DFT results

According to rev-vdW-DF2, H atom transfer from adsorbed SiH3 to the Si-terminated (112) surface of tetragonal MoSi2, leaving SiH2* (remark: the saddle has no imaginary mode on a rigid slab) has a TS Si···H distance (bond cleavage) of 1.99 angstrom, a Bader charge on the adsorbate in the transition state (net) of -0.44 e and an E_ZPE(TS) − E_ZPE(IS) of -0.03 eV.